At the r2SCAN meta-GGA level, a F-on-N substitution in GaN (total magnetization (μB): 0 for q = +2, 1 for q = +1) (remark: one charge is never the lowest (negative U); this method missed its lab check) shows a (2+/1+) charge transition level above the VBM of 2.29 eV and a (2+/1+) charge transition level below the CBM of 0.07 eV.
According to DD-RSH-CAM, a Pt-on-Al substitution in ordered Ga₀.₁₂₅Al₀.₈₇₅N [Cm, monoclinic] (ordered compound, not a random alloy, Wyckoff site 2a, 4 × N at d_avg = 1.90 Å) (remark: spin-orbit coupling matters here, and is left out; less sure for a partly filled d or f shell) has a (1−/2−) charge transition level above the VBM of 4.12 eV, a (1−/2−) charge transition level below the CBM of 1.86 eV, a (2−/3−) charge transition level above the VBM of 4.86 eV and a (2−/3−) charge transition level below the CBM of 1.13 eV.
According to r2SCAN meta-GGA, the complex formed by a N-on-O substitution and interstitial H in monoclinic ZrO₂ [P2₁/c, monoclinic] (lowest-energy configuration for each charge state) (remark: the pair may not be bound; its two charges lie on unlike sites or axes; not checked against measurements) has a (0/2−) charge transition level above the VBM of 3.71 eV, a pressure coefficient of ε(0/-2) − E_V of 23 meV/GPa and a rate of change with pressure of E_C − E_T for the (0/-2) level of -22 meV/GPa.
According to DD-RSH-CAM, Er on Zr's site in HfZrO4 [Cmmm] (remark: a lower state may be missing; the carriers may be the host's own; a charge may not be stable; this method missed its lab check; 4f levels left out) has a (1+/0) charge transition level above the VBM of 0.82 eV and a (1+/0) charge transition level below the CBM of 5.63 eV.
At the HISS level, interstitial C in wurtzite AlN [P63mc] (net spin 0 μB at charge +4 and 1 μB at charge +3) (remark: one charge is never the lowest (negative U); the same atoms are lower as another defect; an unsure charge correction; this method missed its lab check) shows a (4+/3+) charge transition level above the VBM of 1.66 eV and a (4+/3+) charge transition level below the CBM of 4.96 eV.
At the G0W0@r²SCAN + r²SCAN relaxation energies level, vanadium (V, which isn't a vacancy) on Si's site in alpha-Si3N4 [P31c] (on the 6c site with 4 N neighbours at a mean 1.74 Å) (remark: less sure for a partly filled d or f shell; the host's gap may be too narrow; not converged with the cell's size; not checked against measurements) shows a (1+/0) charge transition level above the VBM of 1.95 eV.
According to DD-RSH-CAM, a H-on-N substitution in Al₇BN₈ [Cm, monoclinic] (ordered alloy, 2a site coordinated by 1 B and 3 Al at an average distance of 1.83 Å) (remark: a charge may not be stable; the carriers may be the host's own) has a (0/1−) charge transition level above the VBM of 5.20 eV, a (0/1−) charge transition level below the CBM of 0.72 eV, a (1−/2−) charge transition level above the VBM of 5.40 eV and a (1−/2−) charge transition level below the CBM of 0.52 eV.
At the HSE06 hybrid DFT level, interstitial Ti in monoclinic HfO₂ [P2₁/c, monoclinic] (remark: a lower state may be missing; less sure for a partly filled d or f shell; the host's gap may be too narrow; this method missed its lab check) shows a (4+/3+) charge transition level above the VBM of 2.18 eV, a (4+/3+) charge transition level below the CBM of 3.51 eV, a (3+/2+) charge transition level above the VBM of 3.25 eV, a (3+/2+) charge transition level below the CBM of 2.43 eV, a (2+/1+) charge transition level above the VBM of 4.11 eV and a (2+/1+) charge transition level below the CBM of 1.57 eV.
According to r²SCAN with HSE06 band edges, a substitutional Cr dopant in Si (remark: less sure for a partly filled d or f shell; a charge may not be stable; this method missed its lab check) has a (0/1−) charge transition level above the VBM of 1.06 eV and a (0/1−) charge transition level below the CBM of 0.08 eV.
At the r2SCAN meta-GGA level, Ni on Si's site in 4H-SiC [P63mc] (in its lowest form at each charge) (remark: not checked against measurements) shows a (0/1−) charge transition level above the VBM of 0.83 eV, a pressure coefficient of ε(0/-1) − E_V of 7 meV/GPa and a rate of change with pressure of E_C − E_T for the (0/-1) level of -5 meV/GPa.
At the r²SCAN+rVV10 with HSE06 band edges level, interstitial Ta in h-BN (remark: a lower state may be missing; spin-orbit coupling matters here, and is left out; less sure for a partly filled d or f shell; the host's gap may be too narrow) shows a (1+/0) charge transition level above the VBM of 3.00 eV, a (1+/0) charge transition level below the CBM of 2.51 eV, a (0/1−) charge transition level above the VBM of 4.55 eV and a (0/1−) charge transition level below the CBM of 0.96 eV.
At the rev-vdW-DF2 level, Ti on Mo's site beside O on S's site in free-standing monolayer 2H-MoS2 (remark: such values missed their lab check) shows a (0/1−) charge transition level above the VBM of 0.78 eV, a (0/1−) charge transition level below the CBM of 0.95 eV, a (0/-1) charge transition level relative to the vacuum level of -5.38 eV, a (1−/2−) charge transition level above the VBM of 1.76 eV, a (1−/2−) charge transition level below the CBM of -0.03 eV and a (-1/-2) charge transition level relative to the vacuum level of -4.40 eV.
At the dielectric-dependent range-separated hybrid r²SCAN level, Te-site Cu in free-standing 2H-MoTe₂ single layer (remark: such values missed their lab check) shows a (1+/0) charge transition level above the VBM of 0.55 eV, a (1+/0) charge transition level below the CBM of 1.35 eV, a (+1/0) charge transition level relative to the vacuum level of -4.84 eV, a (0/1−) charge transition level above the VBM of 1.20 eV, a (0/1−) charge transition level below the CBM of 0.71 eV and a (0/-1) charge transition level relative to the vacuum level of -4.20 eV.
At the dielectric-dependent range-separated hybrid r²SCAN level, nitrogen-for-selenium substitution paired with a neighbouring selenium vacancy within the same selenium sublayer of free-standing 1L 2H-MoSe₂ (remark: such values missed their lab check) shows a (1+/0) charge transition level above the VBM of 0.16 eV, a (1+/0) charge transition level below the CBM of 2.28 eV, a (+1/0) charge transition level relative to the vacuum level of -5.83 eV, a (0/1−) charge transition level above the VBM of 1.08 eV, a (0/1−) charge transition level below the CBM of 1.35 eV and a (0/-1) charge transition level relative to the vacuum level of -4.90 eV.
According to G0W0@r²SCAN + r²SCAN relaxation energies, a C-on-F substitution in rhombohedral AlF₃ (remark: a charge may not be stable; an unsure finite-size correction; the host's gap may be too narrow; not converged with the cell's size; not checked against measurements) has a (2−/3−) charge transition level above the VBM of 12.38 eV.
At the r²SCAN+rVV10 with HSE06 band edges + a hydrogenic model with r²SCAN's band mass level, interstitial Na in ZnTe (remark: a lower state may be missing; spin-orbit coupling matters here, and is left out) shows a (1+/0) charge transition level above the VBM of 2.31 eV and a (1+/0) charge transition level below the CBM of 0.02 eV.